Simulation summary

According to TASK, Pt on Si's site near the interface of SiO2 on Si0.75Ge0.25(001) strained to Si (3.4 Å into the Si0.75Ge0.25 from interface 1) (remark: one site in one model; one charge is only metastable) has a thermodynamic charge-state transition energy (+1/0) from the valence band top of Si$_{0.75}$Ge$_{0.25}$ of -0.47 eV and a thermodynamic charge-state transition energy (-1/-2) from the valence band top of Si$_{0.75}$Ge$_{0.25}$ of 0.96 eV.
According to TASK, interstitial H near the interface of pseudomorphic Si on Si0.75Ge0.25(001) (6.8 Å into the Si from interface 1, bonded to 2 Si at charge +1, bonded to 1 Si at charge -1) (remark: one site in one model; a metastable level in HSE06; its depth differs with its charge; the same calculation in HSE06 missed its lab check) has a thermodynamic charge-state transition energy (+1/0) from the valence band top of Si$_{0.75}$Ge$_{0.25}$ of 0.52 eV.